DFT results

| formula | system | theory | distance from Ta to O (the 4 nearest O) [Å] | stretching force constant between Ta and O (the 4 nearest O) [eV/Å²] |
|---|---|---|---|---|
| ZnO | Ta incorporated on the Zn sublattice (Ta_Zn), charge state +3 | DFT-HSE06 | 1.87 | 25.8 |